Computed values

Crystal, System, Method, Remark, Result
beta-Ga2O3, "substitutional beryllium impurity at the gallium site next to a substitutional zirconium impurity at the gallium site, charge +1, spin 1/2, on the Ga site with 4 O at a mean 1.84 Å and the Ga site with 6 O at a mean 2.00 Å, about C1 symmetry, nucleus: Be with 4 O at 1.60 to 1.87 Å, part of the defect, 1.87 Å from the atom with the most spin", HSE06 hybrid DFT, -, ⁹Be hyperfine eigenvalue with the smallest magnitude 0.37 MHz; middle in absolute value of the three ⁹Be principal hyperfine couplings 3.90 MHz; largest in absolute value of the three ⁹Be principal hyperfine couplings 3.98 MHz
a-SiO2 functionalized with OH at 4.1 groups/nm², "surface Si atom (bonded to 3 O, and to O of the adsorbate; 1.7 Å below the adsorbate-free surface's top heavy atom) beside intact adsorbed OH, at a coverage of 0.69/nm²", r2SCAN ΔSCF on r2SCAN+rVV10 geometries, "its lab check passed, but had no case like this; one small patch, and a learned potential made the glass; the surface is metastable, as it has a lower form; a bond of the surface opens", "Si 2p3/2 binding energy (referenced to the vacuum level of the adsorbate-free surface, calibrated to one measured line) 108.28 eV; XPS chemical shift of Si 2p3/2 from the substrate component -0.58 eV; initial-state contribution to the Si 2p3/2 core-level shift relative to the substrate peak -0.92 eV; final-state term of ΔE_B(Si 2p3/2) relative to the substrate peak 0.34 eV"